Computed values

1. amorphous Al₂O₃ network, one Kr atom, lowest-energy interstitial site of one cell, centre 0.66 Å from the nearest pristine host atom, shortest contact with the host Kr···O 2.94 Å: r2SCAN+rVV10 (remark: not checked against measurements; a learned potential made the glass; bonds of the glass change) E(host + dissolved gas) − E(host) − E(free gas) 2.35 eV, vibrational zero-point contribution to the solution energy E_sol 0.02 eV
2. Mo atom dissolved interstitially in amorphous Ta₅₀C₂₅N₂₅, relaxed from the largest voids, site-averaged: RPBE on r2SCAN geometries (remark: not checked against measurements; a learned potential made the glass; the glass settled further at some sites) heat of solution relative to bulk Mo 0.31 eV
3. an extra Mo atom in amorphous Si2N2O, charge +1, Fermi level at mid-gap, mean over cells' lowest sites: HSE06 on r2SCAN geometries (remark: not checked against measurements; a learned potential made the glass; the guest binds to a flaw of the glass in some cells; the glass settled further in some cells) solution energy relative to a free Mo atom -2.39 eV
4. CuAl₂ [I4/mcm, No. 140], one C atom captured by the Al monovacancy, 4-fold Al-coordinated C, relative to the defect-free host, chemical potentials of diamond and pure Al: RPBE on rescaled r2SCAN geometries (remark: not checked against measurements) solution energy E_sol excluding zero-point energy 2.18 eV
5. organosilicate glass (SiCOH) with CH2 as a quarter of its bridges (modelled as Si32C16O48H32), one H2 molecule, at one cell's lowest site, centred 2.91 Å from the nearest atom of the undisturbed glass, closest contact H to H 2.79 Å: PBE0-D3(BJ) on r2SCAN+rVV10 geometries (remark: not checked against measurements; the glass is a bond-switching model) E(host + dissolved gas) − E(host) − E(free gas) -0.16 eV
6. methylated silica glass (SiCOH) with three Si atoms per methyl group (simulation cell Si₃₀C₁₀O₅₅H₃₀), one NO molecule, lowest-energy interstitial site of one cell, centre 2.2 Å from the nearest pristine host atom, shortest contact with the host O···H 2.57 Å: r2SCAN on r2SCAN+rVV10 geometries (remark: not checked against measurements; the glass is a bond-switching model; the search can miss sites where the gas takes an electron or reacts; a lower site may be missing) E(host + dissolved gas) − E(host) − E(free gas) -0.07 eV
7. interstitial Sn atom in a-SiOₓ (x = 1.5), total cell charge 0, mean over cells of the lowest-energy site: DFT (r2SCAN) (remark: not checked against measurements; the glass is a bond-switching model) heat of solution relative to bulk Sn 2.37 eV, solution energy relative to a free Sn atom -0.76 eV
8. TaN [P6̄m2, No. 187], one O atom captured by the Ta monovacancy, O coordination: 2 Ta + 4 N, incl. E_f of the Ta vacancy, μ_O from O₂(g), μ_Ta from elemental Ta: RPBE on rescaled r2SCAN geometries (remark: not checked against measurements) solution energy E_sol excluding zero-point energy 2.47 eV, solution energy E_sol with r²SCAN ZPE 2.53 eV
9. Si₃₆N₂₂C₂₈H₅₄ model of a-SiCN:H at 39 at% H, one CO2 molecule, lowest-energy interstitial site of one cell, centre 2.13 Å from the nearest pristine host atom, shortest contact with the host C···H 2.25 Å: r2SCAN on r2SCAN+rVV10 geometries (remark: not checked against measurements; the glass is a bond-switching model; for the intact gas, which may also react with the glass) E(host + dissolved gas) − E(host) − E(free gas) -0.06 eV
10. Co atom dissolved interstitially in amorphous Si₃N₄, charge state q = -1, electron chemical potential at midgap, average over the cells' most stable sites: DD-PBE0 on r2SCAN geometries (remark: not checked against measurements; a learned potential made the glass; the guest binds to a flaw of the glass in some cells; this method may prefer other sites) solution energy relative to a free Co atom -1.96 eV
11. Ir atom dissolved interstitially in amorphous Ru₅₀Ti₅₀, relaxed from the largest voids, site-averaged: PBEsol on r2SCAN geometries (remark: not checked against measurements; a learned potential made the glass) heat of solution relative to bulk Ir -0.91 eV, saddle-point solution energy of the lowest-barrier hop vs. bulk Ir 0.45 eV
12. TiAl₃ [I4/mmm, No. 139], Cl interstitial defect, most stable site, Cl next to 3 Al and 2 Ti, host Al displaced off the lattice sites, Cl taken from Cl2 gas: DFT (r2SCAN) (remark: not checked against measurements) solution energy E_sol excluding zero-point energy 3.68 eV, solution energy E_sol including zero-point energy 3.73 eV
13. interstitial metal atom, Mg, in a-SiN:H with hydrogen concentration of 20 at.%, total cell charge 0, mean over cells of the lowest-energy site: PBEsol on r2SCAN geometries (remark: not checked against measurements; the glass is a bond-switching model; the guest binds to a flaw of the glass in some cells) heat of solution relative to bulk Mg -0.74 eV, solution energy relative to a free Mg atom -2.46 eV
14. Ta [P4₂/mnm, No. 136], Cu at a substitutional site, lowest-energy inequivalent site: DFT (r2SCAN) (remark: not checked against measurements) heat of solution of Cu from bulk copper 0.28 eV
15. MoN [Pnma], Ru on N's site: DFT (r2SCAN) (remark: not checked against measurements; the perfect host can distort, which makes this less sure) E_sol(Ru) vs. bulk Ru and N₂ 7.03 eV
16. Mo₂C [Pbcn, No. 60], Co replacing C, chemical potentials bounded by the elemental phases or spontaneous vacancy formation, competing compounds not considered: optB86b-vdW on r2SCAN geometries (remark: not checked against measurements) dissolution energy of Co from bulk Co (Mo-rich) 3.29 eV, dissolution energy of Co from bulk Co (C-rich) 3.85 eV